## wurtzite aluminum nitride, O_i defect, total magnetic moment 1 μB for q = +1 and 0 μB for q = 0
HISS + one-dimensional multiphonon theory with HSE06 coupling results
remark: the same atoms are lower as another defect; such values missed their lab check badly, and real capture can be far faster
direct NMP hole capture cross section, 300 K, charge state 0: 1.2e-15 cm²

## a-Ga-Zn-O (cation ratio Ga:Zn = 2:1), Ga atom (bonded to 4 O at 1.79 to 1.99 Å), sample 4, generated by quenching, no defect introduced
HSE06 on r2SCAN geometries results
remark: such values missed their lab check; a learned potential made the glass
⁷¹Ga quadrupole coupling constant (C_Q): -32.4 MHz

## reaction Rh(MeCp)(chd)* → Rh(MeCp)* + chd* on Rh(211) precovered with 1.7 (MeCp) per nm², 1.78 nm² cell, chd: 1,3-cyclohexadiene
r2SCAN+rVV10//rev-vdW-DF2 results
remark: the same calculation in rev-vdW-DF2 missed its lab check on clean surfaces' barriers; an adsorbed state may be short-lived; the layer has a lower arrangement that the search missed; DFT didn't follow the whole path; the slab's lower magnetic state isn't used
transition-state energy relative to the adsorbed reactant: 1.43 eV

## SrTiO3(001) (tetragonal, SrO-terminated), bare before adsorption of 14.9 HF per nm², 1.21 nm^2 surface supercell
r2SCAN+rVV10 results
remark: a rebuilt layer, which a real surface needn't reach
average Bader charge before modification on lifted surface Sr bonded to 6 added F: 1.61 e
Bader charge after modification (mean), lifted surface Sr bonded to 6 added F: 1.72 e
Sr–O bond length before modification, averaged over the intact back bonds of raised surface Sr bonded to 6 added F: 2.733 angstrom
mean bond length after surface treatment for the retained back bonds to oxygen of a lifted surface strontium atom binding 6 added F: 2.873 angstrom

## As dangling bond backed by one each of As, Ga and In, with a NH2 group added, near the interface of Al2O3 on As-terminated In0.5Ga0.5As(001), in the In0.5Ga0.5As layer, 1.3 Å from its lower arsenic-terminated (001) boundary with Al2O3 (interface 2)
HISS results
remark: one site in one model; one charge is only metastable; a lower structure may be missing; the passivant also bonds to other atoms; the defect moves or rebonds away from this site; its depth differs with its charge; the same calculation in HSE06 missed its lab check
Et − Ev (0/-1), In0.5Ga0.5As: 0.87 eV

## reaction Ti(CH3)(NH3)Cp2* → Ti(NH3)Cp2* + CH3* on N/Ti-terminated TiN(100)
RPBE//rev-vdW-DF2 results
remark: this method puts whole depositions too far uphill
reaction energy with each species adsorbed separately: 1.03 eV

## zinc blende cadmium sulphide (F-43m), Pb_Cd defect
G0W0@r2SCAN + r2SCAN relaxation energies results
remark: spin-orbit coupling matters here, and is left out; not converged with the cell's size; not checked against measurements
(+2/+1) double donor level above the valence band: 0.57 eV
(+1/0) donor level above the valence band: 1.04 eV

## isolated W adatom on Ru(0001) whose top layer contains Mo at a fraction of 1/4
r2SCAN+rVV10 results
remark: the added element's arrangement is assumed
d_min(adatom–Ru) at the lowest-energy adsorption site: 2.33 angstrom
adsorption height at the most stable site, measured from the clean surface's topmost atom: 1.73 angstrom
Bader charge at the most stable site: 0.47 e
unsigned Hirshfeld spin moment of the adatom in its ground-state adsorption site: 0.00 Bohr magnetons

## CN on CHC/Ir(211) at a precoverage of 3.7 CHC/nm², cell cross-section 1.09 nm^2
rev-vdW-DF2 results
remark: the search may have missed a lower arrangement of the layer
Bader charge on the adsorbate (net): -0.53 e
adsorption-induced work function change: 0.45 eV
ω_max of the adsorbate (harmonic): 1900 cm-1

## zinc blende ZnSe (F-43m), Ag_i defect
DD-RSH-CAM results
remark: a lower state may be missing; this method missed its lab check
maximum stable charge state: 1 e
lower limit of the stable charge states: 0.00 e

## HfS2 (P-3m1) with 5.56% of the S sites occupied by Cl (1.7×10²¹ cm⁻³), layered bulk crystal, periodic neutral dopants, pristine r2SCAN+rVV10 cell, no SOC
TASK on r2SCAN+rVV10 geometries results
remark: not checked against measurements
EV(doped) − EV(undoped) with the host cores aligned: -0.144 eV
Bloch spectral weight of the VB edge: 90 %
Cl-projected weight of the valence-band edge: 1.2 %
conduction-band shift ΔEc relative to the undoped crystal, aligned at the host cores: -0.040 eV
conduction-band-edge spectral weight after doping: 97 %
Cl character of the CBM: 0.5 %

## gas-phase reaction GaH(CH3)2 + H2 → GaH2(CH3) + CH4
CCSD(T)//ωB97X-D3(BJ) results
remark: the same calculation in ωB97M-V missed its lab check on activation energies; its basis overbinds saddles with such heavy atoms, so the barrier is probably too low
enthalpy of activation at 298 K (singlet pathway, from separated reactants): 135.1 kJ/mol

## a-Ga-Zn-O (cation ratio Ga:Zn = 5:1), Ga atom (bonded to 4 O at 1.81 to 1.85 Å) (the 3rd highest in coupling of 3 such), sample 6, generated by quenching, no defect introduced
r2SCAN results
remark: such values missed their lab check; a learned potential made the glass
⁷¹Ga quadrupole coupling constant (C_Q): -14.0 MHz
EFG tensor asymmetry: 0.12

## hexagonal gallium nitride, H_i–N_i pair, total magnetic moment 0 μB for q = +2 and 1 μB for q = +1
HSE06 results
remark: the pair isn't bound at some charges
(+2/+1) double donor level above the valence band: 0.08 eV
(+2/+1) double donor level below the conduction band: 3.13 eV

## N-doped Pca2₁ ZrO2 with N substituting on 3.12% of the anion sublattice and compensating O vacancies on 1.56% of O sites, (111) orientation, +2% equibiaxial strain, Zr32O61N2 simulation cell, homogeneous P reversal via polar/spacer layer role exchange
r2SCAN results
remark: not checked against measurements
polarisation switching barrier: 34.5 meV per formula unit
energy difference between the reversed and initial states at fixed dopant positions: 25.2 meV per formula unit
Ps along c (ΔP/2): 42.6 μC/cm2

## gaseous ZrCl(OEt), name: chloro(ethoxo)zirconium
binary-encounter-Bethe (BEB) theory on Hartree-Fock orbitals with an ωB97M-V threshold results
remark: not checked against measurements; its ionization threshold is unsure; a ground state's spin is unsure
electron-impact TICS at 8 eV: 0.424 Å²
electron-impact TICS at 10 eV: 1.16 Å²
electron-impact TICS at 12 eV: 1.76 Å²

## a-In-Ga-O (cation ratio In:Ga = 3:1), O atom (bonded to 3 In and 1 Ga at 1.93 to 2.46 Å), sample 6, generated by quenching, no defect introduced
HSE06 on r2SCAN geometries results
remark: such values missed their lab check; a learned potential made the glass; the sign means little, as η is near 1
¹⁷O NMR quadrupolar coupling parameter C_Q: -3.11 MHz

## tetragonal rutile tin dioxide, Mo_Sn defect, charge 0, spin 1, about C2h symmetry, nucleus: O with 1 Mo at 2.01 Å and 2 Sn at 2.09 Å, 2.01 Å from the atom with the most spin, mean of 2 alike
HSE06 results
local p-channel spin population (PAW-sphere projection): -0.014 electrons

## NiSi(010) (clean surface, Pnma indexing, b = shortest axis), Cl atom (bonded to Ge, and to Si of the surface) of intact adsorbed GeCl4, adsorbed at an areal density of 0.89/nm²
RPBE ΔSCF on r2SCAN+rVV10 geometries results
remark: its lab check passed, but had no case like this; the thin slab distorts; the surface is metastable, as it has a lower form; partly dissociated, with a bond stretched by over 18%; at best metastable, as a reacted form is lower
Cl 2p3/2 binding energy (referenced to the Fermi level, calibrated to one measured line): 199.09 eV

## alpha-aluminum oxide, C_O–Ge_Al pair, C1 geometry, q = +1
HSE06 at r2SCAN's lattice results
length of the defect's C-Ge bond: 1.861 angstrom

## zinc-blende GaP (F-43m), O on P's site next to Te on P's site, charge +1, spin 1/2, about C1 symmetry, nucleus: Te with 4 Ga at 2.63 to 2.67 Å, part of the defect, 4.43 Å from the atom with the most spin
PBEsol on HSE06 geometries results
remark: this charge is never the stable one
∫(ρ↑ − ρ↓) dV over the atom's Voronoi cell: 0.012 electrons

## diamond cubic Si (Fd-3m), Au on Si's site next to interstitial Cr, charge 0, spin 3/2, about C3v symmetry, nucleus: Si with 4 Si at 2.32 to 2.35 Å, 4.83 Å from the atom with the most spin, mean of 3 alike
HSE06 results
remark: may be spin-contaminated; sensitive to the k-mesh; the isotropic part lacks core polarization
²⁹Si isotropic hyperfine coupling constant: -6.51 MHz
silicon-29 dipolar hyperfine coupling constant (A∥ − A_iso)/2: 0.15 MHz

## rhombohedral BTO, Ta_Ba defect
r2SCAN with HSE06 band edges + a polaron self-interaction correction results
remark: spin-orbit coupling matters here, and is left out; less sure for a partly filled d or f shell; the host's gap is unsure
(+3/+2) triple donor level above the valence band: 3.42 eV
(+3/+2) triple donor level below the conduction band: 0.54 eV

## a-In-Zn-O (cation ratio In:Zn = 1:3), Zn atom (bonded to 4 O at 1.94 to 2.19 Å), sample 5, generated by quenching, no defect introduced
r2SCAN results
remark: such values missed their lab check; a learned potential made the glass
nuclear quadrupole coupling constant C_Q of ⁶⁷Zn: 36.0 MHz
EFG tensor asymmetry: 0.57

## amorphous Al2O3 on amorphous In3GaZn2O8, O atom (bonded to 1 Ga at 1.91 Å, 1 Zn at 1.94 Å and 1 In at 2.24 Å; 3.0 Å from the defect's centre; 2.6 Å into the amorphous In3GaZn2O8 from the interface) at an O vacancy with added N (charge +1; 0.1 Å into the amorphous In3GaZn2O8 from the interface) in a stack
HSE06 ΔSCF results
remark: atoms' shifts narrowly missed their lab check; one small model of the interface
O 1s BE shift (reference: mean peak position inside the amorphous In3GaZn2O8, defect absent): 0.32 eV

## bare wurtzite ZnO(10-10), ordered monolayer of the carboxylic acid C13H23F3O2 (R-COOH → RCOO* + H*, R = 12,12,12-trifluorododecyl, H* on a surface anion)
optB88-vdW on rev-vdW-DF2 geometries results
remark: not checked against measurements; a small difference, which magnifies errors
incremental reaction energy per added molecule (2.39 → 2.98 nm⁻², negative if exothermic): -4.1 eV
incremental reaction energy per added molecule (2.98 → 3.98 nm⁻², negative if exothermic): -2.8 eV

## interstitial H near the interface of amorphous La2O3 on amorphous SiO2, 5.3 Å into the amorphous La2O3 from interface 2, bonded to 1 O at charge +1, bonded to 3 La at charge -1
HSE06 results
remark: one site in one model; not converged with the cell's size; this method missed its lab check
defect level (+1/-1) above EV of a-La2O3: 3.26 eV
trap depth below the conduction band of amorphous La2O3, +1/-1 transition: 1.47 eV
defect level (+1/-1) above EV of a-SiO2: 5.33 eV
trap depth below the conduction band of amorphous SiO2, +1/-1 transition: 2.15 eV

## amorphous phase of WO3, reaction W-O + HCl → W-Cl + H-O of one molecule with one W-O bond, scissile bond of 1.76 Å chosen to give a low-energy product, attacked W center 5-fold coordinated by O, departing O 2-fold by W with a bond angle of 126°
rev-vdW-DF2 on r2SCAN+rVV10 geometries results
remark: the same calculation in r2SCAN+rVV10 missed its lab check on reaction energies; a learned potential made the glass; its cells are open ones, with large voids; the search is unsure in glasses with a metal; the molecule splits at another bond first
energy of the product minus that of the free molecule plus the empty glass: -1.15 eV

## a-In–Ga–Zn–O with cation ratio In:Ga:Zn = 1:3:2, O atom (of those within 4 Å) whose 1s level changes most at an O vacancy (charge +2)
LAK on r2SCAN geometries results
remark: such values missed their lab check; a learned potential made the glass; some sites include a lasting rearrangement of the glass
33-site mean of the magnitude of C_Q = eQV_zz/h for O-17: 4.07 MHz
¹⁷O C_Q magnitude (min of 33 sites): 1.88 MHz
upper end of the range of ¹⁷O C_Q magnitudes across 33 sites: 6.64 MHz
¹⁷O NQCC (C_Q) magnitude scatter (1σ, N = 33 sites): 1.27 MHz

## amorphous In-Ga oxide (In:Ga = 1:2), O atom (bonded to 1 In and 2 Ga; 3.84 Å from the defect) at an O vacancy holding one H (charge +1; as H on metal; the missing O was bonded to 2 Ga; nearest metals Ga at 1.8 Å, Ga at 2.0 Å, Ga at 2.7 Å, In at 3.3 Å and In at 3.6 Å)
LAK on r2SCAN geometries results
remark: such values missed their lab check; a learned potential made the glass
¹⁷O NMR quadrupolar coupling parameter C_Q: 4.86 MHz

## bixbyite-In2O3(001)/a-Al2O3 heterostructure, O atom (bonded to 1 W at 1.77 Å and 1 In at 2.19 Å with an angle of 147°; bonded to the added W; 0.6 Å into the bixbyite In2O3 from the interface) at W on In's site with added H (charge +3; spin moment 1 μB; at the interface) in a stack
PBEsol ΔSCF on HSE06 geometries results
remark: atoms' shifts narrowly missed their lab check; one small model of the interface; includes a wider rearrangement of the stack
O 1s ΔBE, initial-state part (with defect minus without, same atom): 2.46 eV
contribution of final-state screening to the oxygen 1s XPS shift compared with the same atom without the defect: -0.59 eV

## F_O defect in a-In-Ga-O (In/Ga = 1/5)
HSE06 results
remark: a learned potential made the glass; not checked against measurements; a lower hop is often missed; one hop doesn't show how mobile it is
std. dev. over sites of the minimum single-hop F migration energy, charge state +1: 0.64 eV